rev-vdW-DF2 gives the CH2NC(CH3)NCH* → CH2NC(CH3)NC* + H* step on the Ni-terminated δ-Ni2Si(100) slab (axes b < a < c) (remark: not checked against measurements) a reaction energy with each species adsorbed separately of 0.24 eV.
RPBE//rev-vdW-DF2 predicts that decomposition of surface-bound Rh(cyclo-C(CH2)CHCHCHCH) to adsorbed Rh and adsorbed cyclo-C(CH2)CHCHCHCH on rhodium (211) (remark: this method puts whole depositions too far uphill) has a reaction energy with each species adsorbed separately of 0.22 eV.
rev-vdW-DF2 predicts that CHCCCHCC* → CCCHCC* + CH* on Ru(10-11) (remark: not checked against measurements) has a reaction energy with each species adsorbed separately of -0.54 eV.
rev-vdW-DF2 predicts that SiF3CH3(ads) → CH3(ads) + SiF3(ads) on C54-phase TiSi2(111) with Si termination (remark: not checked against measurements) has a reaction energy with each species adsorbed separately of 0.06 eV.
RPBE//rev-vdW-DF2 predicts that the reaction Al(acac)(CH3)2* → Al(acac)(CH3)* + CH3* on Mo(321) (acac: acetylacetonate) (remark: this method puts whole depositions too far uphill) has a reaction energy with each species adsorbed separately of -0.46 eV.
r²SCAN+rVV10//rev-vdW-DF2 gives the reaction IrH(PF3)4* → Ir(PF3)4* + H* on Al/Ir-terminated IrAl(110) (remark: this method puts whole depositions too far uphill) a reaction energy with each species adsorbed separately of -1.56 eV.
optB88-vdW//r²SCAN+rVV10 predicts that the reaction O-[C3H9Si]* + Mo(NMe2)4 → O-Mo(NMe2)3* + [C3H9Si]NMe2 (Mo(NMe2)4 = tetrakis(dimethylamido)molybdenum) at a full inhibitor layer of (dimethylamino)trimethylsilane (bound by SiMe3(NMe2) + H* → SiC3H9* + C2H7N; 2.8 per nm²), less one molecule per cell, on amorphous SiO2 with 4.1 OH per nm² (1.45 nm² cell) (remark: not checked against measurements; one patch of a glass that a learned potential made; the slab has a lower form) has an energy of the adsorbed products relative to the separated reactants of 0.92 eV.
ωB97M-V//r²SCAN+rVV10 predicts that the reaction Hf(NEtMe)4 → Hf(NEtMe)3* + NEtMe* (Hf(NEtMe)4 = tetrakis(ethylmethylamido)hafnium) on amorphous Ta2O5 with 4.7 OH/nm² (lateral cell area: 1.27 nm²) (remark: not checked against measurements; one patch of a glass that a learned potential made; other bonds change too; the slab has a lower form) has a reaction energy from the separated reactants to the adsorbed products, with the surface annealed of -1.81 eV.